{"compound": "CH₃O(ads) on NiSi₂(111) with Si termination", "method": "RPBE//rev-vdW-DF2", "remark": "the same calculation in rev-vdW-DF2 missed its lab check", "ΔEf (vs. CH₄(g), H₂O(g), H₂(g)) [eV]": 0.43}